First-principles data

We ran DFT (r2SCAN) on LaRh₂Al₃ (space group Cmcm) and found that its formation energy is -0.92 eV atom⁻¹. When Li4BaCdTe4 (space group I-4m2) is calculated with DFT (PBEsol), the formation energy is -1.00 eV atom⁻¹. When OsIrB₂ (space group P-6m2) is calculated with DFT (r2SCAN), the formation energy is -0.23 eV atom⁻¹. When LiLuO2 (space group I41/amd) is calculated with r2SCAN+D3, the formation energy is -3.22 eV atom⁻¹. We ran r2SCAN+D4 on (PH₃S)(PH₃Se) (space group P1) and found that its formation energy is -0.05 eV atom⁻¹. We ran DFT (r2SCAN) on CuUN2 (space group R-3m) and found that its formation energy is -1.03 eV atom⁻¹. When CsSnH3 (space group R3m) is calculated with DFT (r2SCAN), the formation energy is -0.12 eV atom⁻¹. We ran DFT (r2SCAN) on Sr₃Co₂O₇ (space group I4/mmm) and found that its formation energy is -2.15 eV atom⁻¹.